Computed values

| compound | case | functional | E$_{form}$ (E$_F$ at midgap) [eV] |
|---|---|---|---|
| ilmenite-type calcium tin oxide | antimony on the tin site (SbSn), in the growth regime where the defect forms most readily | r2SCAN with HSE06 band edges | -0.64 |